First-principles data

Crystal & Space group & System & Functional & Remark & Result \\
\hline
aluminium nitride & - & Al self-interstitial (Al_{i}), charge +3, Cs symmetry, atom: the defect's Al, with 5 N and 5 Al as neighbours & r²SCAN & - & ω_E (stiffest axis, all other atoms clamped) 524 1/cm; Einstein wavenumber along the intermediate principal axis (all other atoms fixed) 416 1/cm; single-atom vibrational frequency in the softest direction with all other atoms frozen 401 1/cm \\
Zn2SnO4 (P4122) with 6.25% Al substitution for Zn (1.5×10²¹ cm⁻³) & - & neutral dopant in a periodic supercell, site coordinated by 6 O, undoped r2SCAN lattice parameters, site symmetry 2, without SOC & HSE06 on r2SCAN geometries & not checked against measurements & Fermi level position with respect to the conduction band edge (E_F − E_c) 1.411 eV \\
α-Al2O3 & R-3c & Zn on Al's site next to interstitial H, in its lowest form at each charge & DD-r2SCAN & the supercell may bias an open shell's anisotropy; not checked against measurements & strain derivative of the defect formation energy, dE_f/dε, for biaxial tension in the (001) plane, q = +1, E_F at the VBM -173 meV/%; lowest slope of formation energy vs. tensile strain among defect orientations, uniaxial stress along [100], charge +1, Fermi level at the valence band maximum -102 meV/%; max. dE_f/dε over orientations (uniaxial stress ∥ [100], tensile ε > 0, q = +1, E_F = E_VBM) -31 meV/% \\
BHI2* dissociation to BHI* + I* at the (110) surface of molybdenum & - & - & r2SCAN+rVV10//rev-vdW-DF2 & not checked against measurements & reaction energy E_rxn, non-interacting separate adsorbates -3.55 eV \\
OH-terminated α-cristobalite SiO2(101) bearing 4.9 single Si–OH groups per square nanometer & - & O atom (in FeHO; bonded to H and Fe; accepting an H bond from O) of the adsorbed product of the step O-Fe(C5H5)* + H2O → O-Fe(OH)* + CpH (earlier: FeCp2 binds at O-H and loses Cp as CpH), adsorbed at a surface density of 0.61 × 10¹⁴ per cm² & PBEsol ΔSCF on r2SCAN+rVV10 geometries & not checked against measurements; the product may have lower forms & O 1s BE shift from O with 2 bonded H neighbors in H2O vapor -2.70 eV \\
Al3Ru2 & I4/mmm & substitutional Y impurity at the Al site (Y_{Al}), most stable of the symmetry-inequivalent sites & optB86b-vdW on r2SCAN geometries & not checked against measurements & Y impurity formation energy, referenced to bulk Y and bulk Al 1.23 eV \\
amorphous indium-zinc oxide (2:1 In:Zn) & - & O atom (bonded to 2 In and 1 Zn; 3.36 Å from the defect) at interstitial H (charge +1; as a hydroxyl; nearest metals Zn at 2.3 Å, Zn at 2.4 Å, In at 2.7 Å, Zn at 2.9 Å and In at 2.9 Å) & r²SCAN & not checked against measurements; a learned potential made the glass; without the cell's charged background, about 0.2 eV higher per unit of positive charge; with the core hole its sign may differ & ΔE_B(O 1s, initial state) with respect to the pristine-film O average -0.04 eV; change in the atom's initial-state O 1s binding energy on introducing the defect 0.01 eV \\
pristine Ir(111) & - & O atom (bonded to 3 Ir of the surface) of the adsorbed product of the step MoO2Cl2 → MoOCl2* + O*, adsorbed at a surface density of 0.98 × 10¹⁴ per cm² & PBEsol ΔSCF on r2SCAN+rVV10 geometries & not checked against measurements; the product may have lower forms & BE(O 1s) + Φ(adsorbate-free surface) − BE(O 1s, O bonded to Mo in MoO2Cl2 gas) -2.36 eV \\
4H-SiC & P63mc & Mg on Si's site next to a vacancy of C, in its lowest form at each charge & r²SCAN & not checked against measurements & defect relaxation volume for q = 0 4.4 Å^3; slope of the defect formation energy versus biaxial strain in the (001) plane (tensile positive) for charge state 0 -117 meV/%; dE_f/dε for uniaxial stress ∥ [100] (ε > 0 in tension, q = 0, min. over orientations) -61 meV/%; rate of change of the formation energy with uniaxial-stress tensile strain along [100], q = 0, highest value over orientations -39 meV/% \\
cleavage of the Sn–O bond in the tin-oxo resist model cluster Sn(CH3)(OH)2-OSn(OH)2CH3 by aqueous H3PO4 & - & 1 M etchant, 3 more waters treated explicitly, bond from the metal to the incoming group forms first & ωB97M-V/SMD//B3LYP-D4 & this method missed its lab check; no saddle was found, so a constrained structure stands in for it; includes the metal's uptake of water; the metal may hold too few waters; forms with a further bridge, which can be much lower, were left out & G(TS2) − G(separated reactants) for the Sn–O bond-breaking step at 25 °C -24.7 kJ mol⁻¹ \\
In4AsP3 & P-43m & Mn interstitial (Mn_{i}), ordered alloy, chemical potentials referenced to the elemental phases & r2SCAN+rVV10 with HSE06 band edges & a lower state may be missing; not checked against measurements & formation energy (E_F = E_g/2) 0.42 eV; lowest-formation-energy charge state at midgap 2 e \\
amorphous In-Ga-Zn-O (In:Ga:Zn = 2:1:3) & - & O atom (bonded to 4 In; 2.80 Å from the defect) at interstitial H (charge +1; as a hydroxyl; nearest metals Zn at 2.4 Å, In at 2.7 Å, In at 2.7 Å, Zn at 2.9 Å and Zn at 3.0 Å) & r²SCAN & such values missed their lab check; a learned potential made the glass; the sign means little, as η is near 1 & ¹⁷O quadrupolar coupling constant C_Q -3.41 MHz; EFG asymmetry parameter η 0.98 \\
Si(100)-(2×1) surface with every surface dimer terminated by one F per atom & - & etch step (*Ge)(*Si)(*SiF)SiF + F(g) → (*Si)(*SiF)SiF2 + *Ge• (F• breaking the Si-Ge back bond, from the Si side; Ge in place of one of the site's Si neighbours), simulation cell with a 1.18 nm² cross-section parallel to the surface & HSE06-D3(BJ)//r2SCAN+rVV10 with a ωB97M-V cluster correction & not checked against measurements; its electronic state is in doubt & reaction energy with the separated reactants as the zero of energy -3.76 eV \\
hydroxylated (001) surface of monoclinic ZrO2 with 7.5 bridging OH groups per nm² & - & C atom (in C9H24N3Zr; bonded to 3 H and N; one of 3 alike) of the adsorbed product of the step O-H* + Zr(NEtMe)4 → O-Zr(NEtMe)3* + HNEtMe, adsorbed at a surface density of 0.93 × 10¹⁴ per cm² & r2SCAN on r2SCAN+rVV10 geometries & the product may have lower forms & ground-state Bader charge of C 0.39 e; final-state partial charge on C from Bader analysis, including the charge of the core hole -0.79 e; Bader electrons gained by the adsorbate upon core-hole creation (overestimates the charge transfer) 0.12; peak-to-peak variation of the initial-state carbon 1s shift among like atoms 0.27 eV \\
hydroxylated monoclinic HfO2(-111) surface (2.3 terminal OH/nm², 2.3 bridging OH/nm²) & - & surface O atom (bonded to 3 Hf, and to S of the adsorbate; 1.0 Å below the adsorbate-free surface's top heavy atom) beside intact adsorbed SO2, adsorbed at a surface density of 0.76 × 10¹⁴ per cm² & r2SCAN+rVV10 & - & minimum bond distance r_min(O–Hf) 2.12 Å; longest O–Hf bond length 2.51 Å; surface–adsorbate O–S bond length 1.65 Å \\
O vacancy capturing one H in amorphous Sn-Zn-O (Sn:Zn = 1:1) & - & mean value over the sites & HSE06 (relaxed in HSE06) & a learned potential made the glass; not checked against measurements & reaction energy (eV/H) for vacancy filling from gaseous H2, empty q = 0, filled q = +1, Fermi level pinned at the CBM, negative = favorable -0.05 eV; reaction energy (eV/H) for vacancy filling from gaseous H2, empty q = +2, filled q = +1, Fermi level pinned at the CBM, negative = favorable -0.48 eV \\